Simulation summary

chalcopyrite lithium indium ditelluride
functional: PET-OMat-S (machine-learned potential)
remark: without LO-TO splitting
highest optical phonon frequency at Γ: 293 cm-1